First-principles data

- 2H-molybdenum(IV) sulfide, oxygen substituting for sulfur: HSE06 (remark: shallow levels aren't counted) stable charge state for all Fermi levels in the gap 0 e
- CuHg2AlTe4(010) surface (Pmn21), top layer Hg2Te2, then CuAlTe2: r2SCAN+rVV10 Te surface-atom displacement along the outward normal, referenced to the slab center 0.24 angstrom, Hg surface-atom displacement along the outward normal, referenced to the slab center -0.67 angstrom